Computed values

| formula | symmetry | system | theory | mean distance from S to 2 O neighbours (for the defect's S) [Å] |
|---|---|---|---|---|
| monoclinic HfO2 | P21/c | Lu on Hf's site next to S on O's site, charge +3, at a 3-fold site of O, C1 symmetry | PBEsol at r2SCAN's lattice | 1.600 |